{"compound": "clean Cu(111) single-crystal surface", "system": "ordered monolayer of the carboxylic acid C11H5F17O2 (R-COOH → RCOO* + ½ H2, R = 1H,1H,2H,2H-perfluorodecyl), 2.6 molecules per nm², 1 per cell", "method": "rev-vdW-DF2", "remark": "this kind of calculation missed its lab check", "monolayer thickness (from the uncoated surface's top atom to the molecules', not counting H) [Å]": 12.9}
{"compound": "clean W(110) single-crystal surface", "system": "ordered monolayer of the carboxylic acid C7H6O2 (R-COOH → RCOO* + ½ H2, R = phenyl), 4.72 molecules per nm², 2 per cell", "method": "rev-vdW-DF2", "remark": "this kind of calculation missed its lab check", "monolayer thickness (from the uncoated surface's top atom to the molecules', not counting H) [Å]": 6.9}
{"compound": "bare (0001) surface of α-Al2O3", "system": "ordered monolayer of the amine C12H27N (R-NH2 → RNH2*, R = dodecyl), 5.11 molecules per nm², 1 per cell", "method": "rev-vdW-DF2", "remark": "this kind of calculation missed its lab check", "monolayer thickness (from the uncoated surface's top atom to the molecules', not counting H) [Å]": 14.9}
{"compound": "HfO2(-111) (monoclinic, clean surface)", "system": "ordered monolayer of the thiol C12H10S (R-SH → RS* + H*, R = biphenyl-4-yl, H* on a surface anion), 2.29 molecules per nm², 1 per cell", "method": "rev-vdW-DF2", "remark": "this kind of calculation missed its lab check", "monolayer thickness (from the uncoated surface's top atom to the molecules', not counting H) [Å]": 5.9}
{"compound": "bare TiN(100)", "system": "ordered monolayer of the alkyne C6H10 (R-C≡CH → RCC* + ½ H2, R = butyl), 4.48 molecules per nm², 2 per cell", "method": "rev-vdW-DF2", "remark": "this kind of calculation missed its lab check", "monolayer thickness (from the uncoated surface's top atom to the molecules', not counting H) [Å]": 6.5}
{"compound": "clean Cu2O(111) surface", "system": "ordered monolayer of the thiol C12H26S (R-SH → RS* + H*, R = dodecyl, H* on a surface anion), 4.84 molecules per nm², 3 per cell", "method": "rev-vdW-DF2", "remark": "this kind of calculation missed its lab check; a non-stoichiometric surface may be more stable; the molecules pull a cation off the surface, and may etch it", "monolayer thickness (from the uncoated surface's top atom to the molecules', not counting H) [Å]": 14.5}
{"compound": "bare anatase TiO2(101) slab", "system": "ordered monolayer of the phosphonic acid C10H6F17O3P (R-PO(OH)2 → RPO3H* + H*, R = 1H,1H,2H,2H-perfluorodecyl, H* on a surface anion), 2.07 molecules per nm², 2 per cell", "method": "rev-vdW-DF2", "remark": "this kind of calculation missed its lab check", "monolayer thickness (from the uncoated surface's top atom to the molecules', not counting H) [Å]": 10.2}
{"compound": "WO3(001) (monoclinic, clean surface)", "system": "ordered monolayer of the amine C4H11N (R-NH2 → RNH2*, R = butyl), 3.69 molecules per nm², 2 per cell", "method": "rev-vdW-DF2", "remark": "this kind of calculation missed its lab check", "monolayer thickness (from the uncoated surface's top atom to the molecules', not counting H) [Å]": 4.1}